Calculated properties

Q: What does GGA-PBE give for YNi2Ge2 (I4/mmm)?
A: The ρ_calc is 7.17 g/cm³, the energy above the convex hull of competing phases is -49 meV/atom, the cohesive energy of the solid is 4.93 eV per atom and the electronic density of states at the Fermi level N(E_F) is 0.66 per eV per atom.

Task: estimate the r²SCAN result for Pa₃Ru₃Th₄ (Cmcm) (remark: the magnetic order is undecided).
Answer: total magnetic moment per atom 0.11 Bohr magnetons per atom

Q: What does r²SCAN+rVV10 give for BiCs₂Sb₂Tl (R3m)?
A: The total magnetic moment per atom is 0.00 Bohr magnetons per atom.

Task: estimate the r²SCAN result for MnPdGa (P63/mmc).
Answer: ρ_calc 8.56 g/cm³, energy above the convex hull of competing phases -31 meV/atom, cohesive energy of the solid 3.90 eV per atom and electronic density of states at the Fermi level N(E_F) 0.31 per eV per atom

Task: estimate the r²SCAN result for GdNi₃ (R3̄m).
Answer: bulk modulus B 139 GPa

Task: estimate the r²SCAN result for Os₈PdW (Amm2).
Answer: ρ_calc 21.16 g/cm³, cohesive energy of the solid 7.67 eV per atom and electronic density of states at the Fermi level N(E_F) 0.59 per eV per atom

Task: estimate the r²SCAN result for O₆PaRa₂Tl (R3̄).
Answer: ΔE_f -2.81 eV per atom

Q: What does r²SCAN+rVV10 give for RbSb₃Zn₃ (Fmmm)?
A: The ρ_calc is 5.19 g/cm³, the cohesive energy of the solid is 2.24 eV per atom and the electronic density of states at the Fermi level N(E_F) is 0.205 per eV per atom.

Q: What does r²SCAN give for AgIr₃Zn₄ (Im3̄m)?
A: The bulk modulus B is 203 GPa.

Q: What does r²SCAN+U give for Na3MnO4 (Pmn21)?
A: The calculated energy band gap is 2.10 eV.

Task: estimate the r²SCAN0 result for cesium fluoroborate (CsBF₄) (I4₁/amd).
Answer: calculated energy band gap 11.50 eV

Task: estimate the GGA-PBE result for F₆NbZr (Fm3̄m).
Answer: bulk modulus B 77 GPa

Task: estimate the r²SCAN+rVV10 result for Cl₈Mg₃Na₂ (R3̄m) (species: H2O).
Answer: exothermicity of the H₂O uptake reaction 1.01 eV per molecule and gravimetric H₂O uptake in the first step 11.9 %

Q: What does r²SCAN give for calcium magnesium nitride (CaMg₂N₂) (P3̄m1)?
A: The modulus of rigidity (G) is 82 GPa and the Young's modulus is 198 GPa.

Q: What does r²SCAN+rVV10 give for BeHF (P-4)?
A: The V/N is 9.6 Å³/atom.

Q: What does optB86b-vdW give for yttrium oxide chloride (YOCl) (I4/mmm)?
A: The calculated smallest direct bandgap minus fundamental bandgap of an isolated layer is 0.02 eV, the monolayer ionization potential is 7.37 eV, the vacuum level difference across the freestanding monolayer is 0.00 eV, the calculated ΔE_g (free-standing 1L − bulk) is 0.22 eV and the total magnetic moment per area of an isolated single layer is 0 μB per nm².

Q: What does GGA-PBEsol give for AlMn₃Ni₄ (I4/mmm)?
A: The V/N is 11.3 Å³/atom.

Task: estimate the r²SCAN+rVV10 result for WNiP2 (P63/mmc).
Answer: ΔE_f -0.52 eV per atom

Q: What does r²SCAN give for SrPtSn (Pnma)?
A: The ΔE_f is -0.94 eV per atom.

Q: What does r²SCAN+U give for Cl₆FePd (C2)?
A: The total magnetic moment per atom is 0.00 Bohr magnetons per atom.

Q: What does GGA-PBE give for sodium hafnate (Na₂HfO₃) (P6₃/mcm)?
A: The ΔE_f is -2.42 eV per atom.

Q: What does r²SCAN+rVV10 give for BrH₂O₂Sc (Pna2₁)?
A: The total magnetic moment per atom is 0.00 Bohr magnetons per atom.

Q: What does r²SCAN+rVV10 give for CrMn₃N₅W (P2₁)?
A: The maximum magnetic moment on an individual atom is 3.67 μB, the net magnetization is 0.19 T, the spin polarization ratio at the Fermi energy (absolute value) is 100 % and the magnetic energy difference ΔE = E_other − E_FM (lowest-energy other order) is -211 meV per magnetic atom.

Q: What does r²SCAN give for Cl₆MnRb₂ (Fm3̄m)?
A: The r2SCAN saturation magnetization μ_0M_s is 0.00 T.

Task: estimate the r²SCAN+U result for Na3Fe2PdO6 (C2/m).
Answer: V/N 10.9 Å³/atom

Q: What does r²SCAN+rVV10 give for CsPd₄Sb₂ (Cmmm)?
A: The total magnetic moment per atom is 0.00 Bohr magnetons per atom.

Q: What does r²SCAN+D4 give for zirconium(II) chloride (ZrCl₂) (P3̄m1)?
A: The total magnetic moment per atom is 0.00 Bohr magnetons per atom.

Q: What does PET-OMat, by classical dynamics at 300 K give for wolframite-type NiMoO4 (P2/c) (temperature: 1200)?
A: The linear expansion coefficient α at 300 K from uMLIP molecular dynamics is 11.0 ppm/°C.

Task: estimate the r²SCAN result for CuP₂ScZn (P3m1).
Answer: calculated energy band gap 0.00 eV

Q: What does r²SCAN+rVV10 give for Hf4B2Te3 (R3m)?
A: The total magnetic moment per atom is 0.00 Bohr magnetons per atom.

Task: estimate the r²SCAN result for CeGdNi₄ (F4̄3m).
Answer: modulus of rigidity (G) 45.2 GPa and Young's modulus 119 GPa

Q: What does HSE give for SrSiF6 (Fm-3m)?
A: The calculated lowest direct bandgap is 9.32 eV.